Computed values

HSE06 run on O interstitial in amorphous In-Ga-Zn-O (In:Ga:Zn = 1:3:2), at a site where it rests at charge 0 as a peroxide ion, with O bonded to Zn at 2.06 Å, In at 2.16 Å, Zn at 2.17 Å, and O bonded to Zn at 1.94 Å, Zn at 1.99 Å, Fermi level at the conduction band minimum, against ½O2 (remark: a learned potential made the glass; not checked against measurements, and a related check on crystals missed; a single hole may be bound too weakly; one site in one model) finished: formation energy (charge -1) = 0.19 eV
PBEsol on rescaled r2SCAN geometries run on an extra F atom in amorphous Ta2N, mean over cells, without zero-point energy (remark: not checked against measurements; a cell of the glass isn't fully settled; a most stable site has a host atom moved to another place, and a lower one may have been missed; for H in metallic glasses such barriers are mostly above the measured ones; a learned potential made the glass) finished: activation energy of diffusion = 2.85 eV
r2SCAN+rVV10 run on hydrogen-covered germanium (110) surface, reaction H* + H* → H2(g) (recombinative desorption) at two top atoms that surface each other across a trough (Ge-H and Ge-H), lateral cell area of 1.36 nm² (remark: not checked against measurements) finished: reaction energy (to the separated products) = 1.65 eV, reaction energy (to the adsorbed products, before desorption) = 1.63 eV, desorption energy of the gaseous product = 0.02 eV
r2SCAN ΔSCF on r2SCAN+rVV10 geometries run on bare RuAl(110) surface, N atom (in C8H24N4Ta; bonded to 2 C and Ta, and to Ru of the surface; one of 2 alike) of reacted Ta(NMe2)5 (split into C8H24N4Ta (on Al and Ru), C2H5N (on Al and Ru) and H (on Ru)), surface coverage 1.00 nm⁻² (remark: not checked against measurements; other products may be lower) finished: core-level N 1s binding-energy shift (relative to N bonded to 2 C and Ta in gaseous Ta(NMe2)5, the mean over its unlike such atoms, after adding the adsorbate-free surface's work function) = 0.39 eV, initial-state part of the N 1s shift (relative to N bonded to 2 C and Ta in gaseous Ta(NMe2)5, the mean over its unlike such atoms, after adding the adsorbate-free surface's work function) = 2.45 eV, final-state (screening) part of the N 1s shift (relative to N bonded to 2 C and Ta in gaseous Ta(NMe2)5, the mean over its unlike such atoms, after adding the adsorbate-free surface's work function) = -2.06 eV
r2SCAN on PBEsol geometries run on dipalladium silicide in #189, Pd randomly substituted for Si, 37% of Si sites, equivalent to 12.2 per 100 total lattice sites (remark: the lattice partly rebuilt itself on relaxing; a cell changed shape, which a film might not allow) finished: rough share of the projected density of states at the Fermi level (on Si) = 6 %, rough share of the projected density of states at the Fermi level (on Pd) = 94 %
rev-vdW-DF2 on r2SCAN+rVV10 geometries run on organosilica glass (SiCOH) with Si:CH3 = 3:2 (model composition Si27C18O45H54), reaction Si-O + H2 → Si-H + H-O of one molecule with one Si-O bond, attack on Si bonded to 3 O and 1 C, cleaving one typical 1.64 Å bond to O that bridges 2 Si at 134° (remark: the same calculation in r2SCAN+rVV10 missed its lab check on reaction energies; the glass is a bond-switching model) finished: reaction energy (from the free gas and the empty glass, negative if favourable) = 1.13 eV
ωB97M-V//ωB97X-D3(BJ) run on gaseous CFI, name: fluoroiodomethylene finished: change in the cation's energy on relaxing from the neutral's geometry = -0.58 eV, change in the anion's energy on relaxing from the neutral's geometry = -0.44 eV
transition-state theory on HSE06-D3(BJ)//r2SCAN+rVV10 run on a-TiO2 (4.1 OH/nm²), reaction [C6H6N]* + HfCl4 → Cl* + [C6H6N]HfCl3 at a full inhibitor layer of aniline (bound by aniline + OH* → C6H6N* + H2O; 2.7 per nm²), less one molecule per cell,, cell footprint 1.46 nm², gas pressure set to 10 Pa (remark: not checked against measurements; in the adsorbed product the ligand only bridges to the surface; no saddle was found; one patch of a glass that a learned potential made; the product can fall back, so it assumes a further step that takes 1 s; the products lie above the transition state; with estimated vibrations) finished: log10 of the net rate per site in s⁻¹, ignoring competing reactions (150 °C) = -14.1, log10 of the net rate per site in s⁻¹, ignoring competing reactions (250 °C) = -11.2, log10 of the net rate per site in s⁻¹, ignoring competing reactions (350 °C) = -6.7
HSE06 run on an O vacancy near the interface of amorphous Al2O3 on amorphous InGaZnO4, 2.4 Å into the amorphous InGaZnO4 from interface 1, at a site bonded to 2 Ga + 1 Zn (remark: one site in one model) finished: net spin moment (charge state +1) = 1 μB, shortest distance across the vacancy, Ga-Zn (charge state +1) = 2.95 Å, largest Hirshfeld spin of one atom, on Ga (charge state +1) = 0.29 μB
rev-vdW-DF2//r2SCAN+rVV10 run on H/NiAl(110) with 13.0 H atoms nm⁻² adsorbed on the originally clean surface, reaction 1/2 H2(g) → H(surface), A = 0.92 nm² per surface cell (remark: r2SCAN+rVV10 missed its lab check) finished: mean reaction energy (from zero up to this coverage) = -0.16 eV, mean reaction energy (from 8.7 per nm² up to this coverage) = -0.02 eV
r2SCAN on r2SCAN+rVV10 geometries run on uncovered (0001) face of ruthenium, surface Ru atom (bonded to 9 Ru, and to C of the adsorbate; level with the adsorbate-free surface's top heavy atom; one of 3 alike) beside reacted AlMe2Cl (split into CH3Al (on Ru), CH3 (on Ru) and Cl (on Ru)), surface coverage 0.99 nm⁻² (remark: other products may be lower) finished: Bader charge of Ru (ground state) = 0.07 e, Bader charge of Ru (with the core hole, counting its charge) = -0.21 e
HSE06 run on zincblende indium monophosphide, chromium interstitial (remark: a lower state may be missing; a charge may not be stable; a further charge may be stable; this method missed its lab check) finished: highest stable charge = 2 e
r2SCAN+rVV10 run on a-ZrO2, reaction Zr-O + H2O → Zr-OH + H-O of one molecule with one Zr-O bond, at the saddle point, for one site chosen for a low-lying TS (bond length 1.99 Å, attacked Zr neighbors: 6 O, leaving O neighbors: 2 Zr, Zr–O–Zr angle: 119°) (remark: a learned potential made the glass; other bonds change too; the attacked bond doesn't fully break) finished: distance from the attacked Zr to the leaving O = 2.12 Å, distance from the attacked Zr to the molecule's O = 2.38 Å, distance from the molecule's O to the transferred H = 1.06 Å, distance from the leaving O to the transferred H = 1.38 Å
r2SCAN+rVV10 run on hydroxylated (101) surface of α-cristobalite SiO2, 4.9 OH nm⁻², all single silanols, reaction O-H* + P(NMe2)3 → O-P(NMe2)2* + HNMe2 (first ligand exchange), lateral cell area of 1.63 nm² finished: zero-point correction to the activation barrier (from the adsorbed state) = 0.02 eV, zero-point correction to the transition-state energy (relative to the separated reactants) = 0.05 eV, zero-point correction to the adsorption energy before reaction = 0.03 eV, zero-point correction to the reaction energy (from the separated reactants to the separated products) = -0.01 eV
r2SCAN+rVV10 run on SrTiO3 perovskite, (110) film clamped to the lattice of SrRuO3, space group Cc, pseudocubic axes a ≤ b (remark: not checked against measurements; its symmetry isn't settled) finished: lattice constant a = 3.899 Å, lattice constant b = 3.899 Å, lattice constant c = 3.910 Å, volume per formula unit = 59.44 Å³, mean bond angle at the anions that join octahedra = 172.7 degrees, largest deviation of a cell angle from 90° = 0.3 degrees
PBEsol run on interstitial H in a stack of amorphous HfO2 between W(110) electrodes with 6.2 more O per nm², 1.2 Å from the terminating plane of the electrode at interface 1, density per area 8.8×10¹³ cm⁻² (remark: one site in one model) finished: number of Bader electrons that the electrode gains from the defect = -0.28, Bader charge of the H atom = -0.37 e
r2SCAN run on low-density amorphous InGaZnO4 (5.53 g/cm³), 9 O atoms (those within 4 Å of the defect) at interstitial H (charge -1; as H on metal; nearest metals In at 2.0 Å, In at 2.0 Å, Zn at 2.4 Å, Zn at 2.9 Å and In at 3.1 Å) (remark: not checked against measurements; a learned potential made the glass; usually not the lowest form at this charge; without the cell's charged background, about 0.2 eV higher per unit of positive charge) finished: mean initial-state O 1s binding-energy shift (relative to the same atoms without the defect) = -0.13 eV
ωB97X-D3(BJ) run on gaseous RuCl2(CO)⁺, quartet, cation of: carbonyldichlororuthenium (remark: a ground state's spin is unsure) finished: zero-point energy = 0.293 eV, lowest harmonic wavenumber = 69 cm-1, highest harmonic wavenumber = 2322 cm-1
HSE06-D3//r2SCAN+rVV10 run on RuO4 adsorbed on the fluorinated m-HfO2(-111) surface with a surface F density of 18.3 nm⁻², adsorbed without dissociation, 0.76/nm² (remark: not checked against measurements; the surface is metastable, as it has a lower form; a bond of the surface opens) finished: adsorption energy (negative if bound) = -0.75 eV
r2SCAN+rVV10 run on 4.0 nm⁻² HCl adsorbed on β-Si3N4(0001) with 6.0 nm⁻² NH2 and 6.0 nm⁻² NH, A = 1.50 nm² per surface cell finished: mean Bader charge (added H bonded to 1 N) = 0.47 e, mean H-N bond length (added H bonded to 1 N) = 1.042 Å
r2SCAN-D4//ωB97X-D3(BJ) run on electron-impact production of O⁺ from gaseous GeO with neutral Ge and 2 free electrons in the final state (remark: not checked against measurements; an atom's spin-orbit lowering may be too small) finished: thermochemical threshold energy at 0 K = 20.44 eV
ωB97X-D3(BJ) run on gaseous In(OAc)3, name: tris(acetato)indium finished: zero-point energy = 4.226 eV
HISS run on an O vacancy near the interface of amorphous HfO2 on amorphous InGaZn4O7, 5.5 Å into the amorphous HfO2 from interface 2, total charge +2, reaction: H in the O vacancy + H on a nearby anion → the vacancy + H2 (remark: one path at one site in one model; the H2 is bound to the site; more than one step, with one saddle converged; not checked against measurements) finished: reverse barrier = 0.43 eV
PBEsol on r2SCAN geometries run on moly disilicide in #139, lithium diffusion by exchange with a vacancy, Si sublattice, paired with V_Si, rich limits at the elemental references or the onset of spontaneous vacancy formation, other compounds not considered (remark: the same calculation in r2SCAN missed its lab check; may not be converged with the cell's size; diffusion in real samples may be far faster) finished: activation energy of diffusion with equilibrium vacancies (Mo-rich) = 2.72 eV, activation energy of diffusion with equilibrium vacancies (Si-rich) = 3.62 eV